formula & space group & system & method & remark & Huang-Rhys parameter for charge state +3, from the relaxed geometry of charge state +4 \\
\hline
alpha-quartz SiO2 & P3221 & interstitial Si, net spin 0 μB at charge +4 and 1 μB at charge +3, in a metastable form at charge +3 & HISS & one charge is never the lowest (negative U); an unsure charge correction; one vibration describes it poorly; from an extrapolated curve; such values missed their lab check & 150 \\